Simulation summary

| compound | system | functional | remark | result |
|---|---|---|---|---|
| bare Ge(001)-2×1 surface | reaction Ga (adatom) + Ge (top layer) → Ga (top layer) + Ge (adatom) (an adatom's exchange into the top layer), cell cross-section 2.56 nm² parallel to the surface | rev-vdW-DF2//r2SCAN+rVV10 | not checked against measurements | E_act 0.70 eV; reverse barrier height Eb,rev 0.33 eV |
| B2 AuMg | - | DFT (r2SCAN) | not checked against measurements | contribution of open sheets to the total Fermi surface area 87 %; closed hole pockets, proportion of FS area 6 %; contribution of closed electron sheets to the total Fermi surface area 7 % |